Simulation summary

Q: What does DFT-r2SCAN give for zinc-blende GaSb [F-43m] (+3% biaxial strain in the (110) plane)?
A: The volume is 30.2 Å³/atom.

Q: What does HISS give for tetragonal PdIr$_3$Y$_4$ [P4/mmm]?
A: The volume is 20.1 Å³/atom.